amorphous Zr36Al26Nb23Y15 oxide was studied in r2SCAN (remark: a learned potential made the glass), where its static relative permittivity equals 19.3.